First-principles data

## manganese grain boundary diffusion in fcc copper at the Σ9 (114)[1-10] symmetric tilt GB
RPBE results
remark: the same calculation in r2SCAN missed its lab check
energy barrier for migration along [1-10] of the pair formed by Mn on a Cu site and a Cu vacancy: 0.64 eV
energy barrier for migration along [22-1] of the pair formed by Mn on a Cu site and a Cu vacancy: 0.83 eV